Computed values

| Compound | Case | Functional | Remark | Bond dissociation energy at 0 K [eV] |
|---|---|---|---|---|
| gas-phase dissociation Y(OMe)3 → Y(OMe)2 + OCH3 | - | PBE0-D3(BJ)//ωB97X-D3(BJ) | not checked against measurements | 4.48 |
| the gas-phase dissociation Fe(CO)3(NMe3) → Fe(CO)3 + NMe3 | - | ωB97M-V//ωB97X-D3(BJ) | not checked against measurements | 1.34 |
| the gas-phase dissociation pyrrole → C4H4N (SMILES C1=C[N]C=C1) + H | - | CCSD(T)//ωB97X-D3(BJ) | not checked against measurements | 4.02 |
| the gas-phase dissociation SiCl3(NSi2H6) → SiCl3 + NSi2H6 | - | ωB97M-V//ωB97X-D3(BJ) | not checked against measurements | 5.01 |
| reaction SiCl3(OH)(g) → SiCl2(OH)(g) + Cl(g) | - | B2GP-PLYP-D3(BJ)//ωB97X-D3(BJ) | not checked against measurements | 4.72 |
| reaction MoOF2(g) → MoF2(g) + O(g) | - | B2GP-PLYP-D3(BJ)//ωB97X-D3(BJ) | not checked against measurements | 6.94 |
| gas-phase dissociation MoMeF3 → MoF3 + CH3 | - | ωB97M-V//ωB97X-D3(BJ) | not checked against measurements | 2.25 |
| the gas-phase dissociation IrCl(CO)3 → Ir(CO)3 + Cl | - | B2GP-PLYP-D3(BJ)//ωB97X-D3(BJ) | not checked against measurements | 3.98 |
| gas-phase dissociation IrCp(C2H4)(CO) → IrCp(C2H4) + CO | - | PBE0-D3(BJ)//ωB97X-D3(BJ) | not checked against measurements | 2.81 |
| reaction Si(O)HBr(g) → SiOBr(g) + H(g) | - | r2SCAN-D4//ωB97X-D3(BJ) | not checked against measurements | 3.29 |
| gas-phase dissociation BMe2I → BMeI + CH3 | - | ωB97M-V//ωB97X-D3(BJ) | not checked against measurements | 4.53 |
| gas-phase dissociation ZnMeBr → ZnBr + CH3 | - | r2SCAN-D4//ωB97X-D3(BJ) | not checked against measurements | 2.94 |
| gas-phase dissociation BH(OiPr) → B(OiPr) + H | - | B2GP-PLYP-D3(BJ)//ωB97X-D3(BJ) | not checked against measurements | 2.38 |
| gas-phase dissociation ZnH(iPr) → ZnH + iPr | - | ωB97M-V//ωB97X-D3(BJ) | not checked against measurements | 2.64 |
| gas-phase dissociation V(NMe2)3 → V(NMe2)2 + NMe2 | - | B2GP-PLYP-D3(BJ)//ωB97X-D3(BJ) | not checked against measurements | 3.19 |
| gas-phase dissociation TaMeCl2 → TaCl2 + CH3 | - | B2GP-PLYP-D3(BJ)//ωB97X-D3(BJ) | not checked against measurements; a ground state's spin is unsure | 3.02 |
| gas-phase dissociation Mg(NH2)(NEt2) → Mg(NH2) + NEt2 | - | r2SCAN-D4//ωB97X-D3(BJ) | not checked against measurements | 2.77 |
| gas-phase dissociation SiMe3(NH2) → SiMe3 + NH2 | - | r2SCAN-D4//ωB97X-D3(BJ) | not checked against measurements | 4.34 |
| vapor-phase Be(OH)2 splitting into neutral Be(OH) and OH fragments | - | r2SCAN-D4//ωB97X-D3(BJ) | not checked against measurements | 5.65 |
| gas-phase dissociation BHEt2 → BHEt + C2H5 | - | r2SCAN-D4//ωB97X-D3(BJ) | not checked against measurements | 3.94 |
| the gas-phase dissociation FeOCl2 → FeCl2 + O | - | B2GP-PLYP-D3(BJ)//ωB97X-D3(BJ) | not checked against measurements; spin-contaminated | 1.30 |
| gas-phase dissociation W(iPr)F5 → WF5 + iPr | - | ωB97M-V//ωB97X-D3(BJ) | not checked against measurements | 1.77 |
| gas-phase dissociation MeCN → CN + CH3 | parent molecule: acetonitrile | CCSD(T)//ωB97X-D3(BJ) | not checked against measurements | 5.20 |
| reaction SnCl2(g) → SnCl(g) + Cl(g) | - | CCSD(T)//ωB97X-D3(BJ) | not checked against measurements | 3.90 |